DFT results

N12-SX run on monoclinic CdMg₂Se₃(010) (#9), 6.3 Å thick film (remark: doubtful: it includes the strain energy of another functional's geometry) finished: surface energy = 0.42 J/m^2
DFT-HSE06 run on hexagonal ZrO (P-62m), (10-10) surface, 12.1 Å film (remark: doubtful: it includes the strain energy of another functional's geometry) finished: surface energy = 2.53 J/m^2
DFT-r2SCAN run on monoclinic PdHF₆ (#12), neutral palladium monovacancy (V_Pd), supercell of 32 atoms finished: DOS within ~0.4 eV of E_F = 0.872 states/eV per atom
optB88-vdW run on WTi2IrO8 (Cmm2), neutral O vacancy (site 3 of 4), 24-atom cell, from the pure elements (remark: doubtful: it includes the strain energy of another functional's geometry) finished: formation energy E_f = 4.57 eV
DFT-r2SCAN run on orthorhombic ZrSrSe₃(010) (#62), 5.9 Å thick film finished: calculated smallest direct gap = 1.769 eV
DFT-r2SCAN run on B4 MgSe, tellurium on the selenium site (Te_Se), 1-in-18 replacement finished: ΔE_sub = 0.98 eV
DFT-PBEsol run on hexagonal NiRbBr₃(112̄0) (#194), 7.2 Å thick film (remark: not the ground state) finished: largest on-site spin moment = 1.369 Bohr magnetons
DFT-r2SCAN run on hexagonal Au₃Rh₂Y₃(101̄0) (#189), 18.5 Å thick film finished: WF = 3.38 eV
r2SCAN+SOC run on Nb2S (C2/m) finished: DOS within ~0.4 eV of E_F = 0.546 states/eV per atom
HSE06+D3(BJ) run on orthorhombic Zn₂Cl₃Br (#25), aluminum on the zinc site (Al_Zn) (next to 2 Br and 2 Cl), 1-in-8 replacement (remark: doubtful: it includes the strain energy of another functional's geometry) finished: ΔE_sub = 1.65 eV
DFT (LDA) run on alpha-PbO2 (Pbcn), F substituting for O, 1 in 16 (remark: doubtful: it includes the strain energy of another functional's geometry) finished: ΔE_sub = -1.87 eV
DFT-PBEsol run on Zr3In2Al (P4/mmm), Zn substituting for Al, 1 in 4 finished: ΔE_sub = 0.42 eV